Computed values

crystal; system; method; remark; isotropic ¹⁷⁷Hf hyperfine coupling a [MHz]; axial ¹⁷⁷Hf hyperfine coupling b (A∥ = a + 2b) [MHz]
m-HfO₂; complex formed by a Nb-for-Hf substitution and a Lu-for-Hf substitution, charge +1, spin 1/2, about C1 symmetry, nucleus: Hf with 7 O at 2.03 to 2.29 Å, 2.14 Å from the atom with the most spin; DD-PBE0 on HSE06 geometries; the isotropic part lacks core polarization; -17.7; -0.77